Simulation summary

Compound & Case & Functional & Remark & Result \\
\hline
amorphous SiO2 slab bearing 4.1 OH per square nanometer of surface & band of the Si-O stretch of O bonded to Hf and Si (mixed with the bend of OH bonded to Si; 2 modes per cell) at the reacting site before the step O-H* + O-Hf(NEtMe)3* → (O)2Hf(NEtMe)2* + HNEtMe (earlier: Hf(NEtMe)4 binds at O-H and loses NEtMe as HNEtMe), 1.5 nm² cell & rev-vdW-DF2 & one small patch, and a learned potential made the glass & ⟨d⟩ of the stretching bonds 1.626 Å \\
hydroxylated α-Al2O3(0001) surface with 15.3 bridging OH groups per nm² & band of the O-H stretch of OH bonded to two Al (one mode per cell) at the reacting site after the step O-H* + Ru(EtCp)2 → O-Ru(EtCp)* + EtCpH, 1.4 nm² cell & PBEsol & the product may have lower forms & ⟨d⟩ of the stretching bonds 0.972 Å \\
amorphous InGaZnO4 with 6.9 OH per nm² & band of the Ga-O stretch of OH bonded to Ga and Mo (one mode per cell) at the reacting site before the step O-MoO2Cl* + H2O → O-MoO2(OH)* + HCl (earlier: MoO2Cl2 binds at O-H and loses Cl as HCl), 1.2 nm² cell & rev-vdW-DF2 & one small patch, and a learned potential made the glass & ⟨d⟩ of the stretching bonds 1.868 Å \\
amorphous HfO2 with 6.7 OH per nm² & band of the O-H stretch of weakly hydrogen-bonded OH bonded to two Hf (the lower in wavenumber of 2 such; one mode per cell) at the reacting site before the step O-H* + O-HfCl3* → (O)2HfCl2* + HCl (earlier: HfCl4 binds at O-H and loses Cl as HCl), 1.2 nm² cell & rev-vdW-DF2 & one small patch, and a learned potential made the glass & ⟨d⟩ of the stretching bonds 0.979 Å \\
otherwise hydrogen-terminated Si(110) surface & band of the Si-H stretch of SiH bonded to three Si (mixed with the As-H stretch of AsH2 bonded to Si; 3 modes per cell) at the reacting site after the step AsH3(g) → AsH2* + H* (at two bonded surface atoms (bare Si and bare Si)), 1.3 nm² cell & rev-vdW-DF2 & the product may have lower forms & ⟨d⟩ of the stretching bonds 1.506 Å \\
β-Si3N4(0001) covered with NH2 (6.0 nm⁻²) and NH (6.0 nm⁻²) & band of the C-H stretch of CH3 bonded to N (one mode per cell) at the reacting site before the step N-Hf(NH2)(NEtMe)2* + NH3 → N-Hf(NH2)2(NEtMe)* + HNEtMe (earlier: Hf(NEtMe)4 binds at N-H and loses NEtMe as HNEtMe, then NH3 replaces the grafted group's NEtMe with NH2, releasing HNEtMe), 1.5 nm² cell & r2SCAN+rVV10 & - & ⟨d⟩ of the stretching bonds 1.093 Å; Cartesian spring constant between the bonded atoms along the internuclear axis 29.5 eV/Å² \\
pristine Ir(111) & band of the symmetric C-H stretch of CH3 bonded to C (the lower in wavenumber of 2 such; one mode per cell) at the reacting site before the step ZnEt* → Zn* + Et* (earlier: ZnEt2 dissociates at its bond to Et), 1.0 nm² cell & r2SCAN+rVV10 & - & ⟨d⟩ of the stretching bonds 1.099 Å \\
pristine Mo(110) & band of the antisymmetric Mo-N stretch of N bonded to two C and two Mo (mixed with the skeletal bend at N bonded to two C and two Mo; one mode per cell) at the reacting site before the step NMe2* + H* → HNMe2 (earlier: HNMe2 dissociates at a bond to H), 1.1 nm² cell & rev-vdW-DF2 & - & ⟨d⟩ of the stretching bonds 2.200 Å \\